Simulation summary

Compound	Space group	Case	Functional	Remark	DOS near EF (about ±0.2 eV) [states/eV per atom]
Hf3Se2	I4/mmm	-	r2SCAN+rVV10	-	0.293
K2VBr6	Fm-3m	(111) facet, 5.9-Å-thick slab	r2SCAN+SOC	doubtful: the run may have ended in a false, metastable or unconverged electronic or spin state	0.529